Calculated properties

formula  symmetry  method  remark  result
BaPd2Sn2  C2/m  r²SCAN  -  width of the photon-energy range with hyperbolic dispersion 0.00 eV; mean imaginary part of the interband dielectric function from 800 to 2500 nm 23
orthorhombic Cd₃Nd₂Ba₄Se₁₀  Cmc2₁  HSE06  4f levels left out  calculated minimum vertical gap between the valence and conduction bands 2.30 eV